Computed values

| compound | space group | system | functional | remark | result |
|---|---|---|---|---|---|
| Ru | P63/mmc | free-standing (10-10) slab, 0.7 nm thick,, 6-layer slab, Ru-terminated on both sides with an as-cut outer interlayer spacing of 0.78 Å, ordered F adlayer on the top surface at 8.7 atoms/nm² | r2SCAN | magnetic here, unlike the bulk, perhaps spuriously | adsorbate height h_F measured from the film's topmost atom 1.79 Å; shortest F(ads)–Ru interatomic distance 1.87 Å |
| RuAl | Pm-3m | free-standing 0.78 nm thick (111) film, 9 atomic layers, both faces Al-terminated, with 6.5 F atoms/nm² adsorbed in an ordered layer on the top face | r2SCAN | - | adsorbate height h_F measured from the film's topmost atom 1.26 Å; shortest F(ads)–Al interatomic distance 1.71 Å |
| AlNi | Pm-3m | free-standing (111) slab, 1.07 nm thick,, thickness 13 atomic layers, two Al-terminated surfaces, plus an ordered top-side F adlayer, areal density 7.1 at./nm² | r2SCAN | - | adsorbate height h_F measured from the film's topmost atom 1.64 Å; shortest F(ads)–Al interatomic distance 1.64 Å |